Calculated properties

Calculations on complex of one oxygen vacancy and 2 hydrogen atoms near the a-Al2O3/a-SiO2 interface (0.5 Å into the amorphous SiO2 from interface 1) with HISS (remark: one site in one model; includes a wider rearrangement of the stack; not checked against measurements) yield a binding energy (positive if bound) relative to 2 free H atoms (Fermi level at mid-gap of amorphous Al2O3) of 5.41 eV.
With r²SCAN with HSE06 band edges, we obtain for interstitial Fe in HfO2 (Pca21) (in the growth that favours it most, with chemical potentials relative to the elements of 0 eV for Fe) (remark: a lower state may be missing; an unsure finite-size correction; not checked against measurements) a formation energy with Fermi level at valence band top (charge +5) of -6.36 eV.